DFT results

crystal	system	functional	remark	shortest bond from adsorbate P to surface Ru [Å]
PH3/Ru(10-10), clean surface	molecularly adsorbed at 1.09 per nm²	rev-vdW-DF2	at best metastable, as a reacted form is lower in r2SCAN+rVV10	2.29